tetragonal PbGeSe2 (P4/mmm, #123) by LDA => volume 24.3 Å³ per atom
tetragonal Fe-Co-Cu compound Fe2Co3Cu3 (P4mm, #99) by EAM (force field) => volume 11.6 Å³ per atom